DFT results

DFT-r2SCAN predicts that Zr3NiIr2Zn3 [P-62m, hexagonal] has an ε′(633 nm) of 5.7 and an imaginary relative permittivity (2nk) at 633 nm of 22.

DFT-r2SCAN predicts that SmPtAl [Pnma, orthorhombic] has an ε′(633 nm) of -2.1 and an imaginary relative permittivity (2nk) at 633 nm of 15.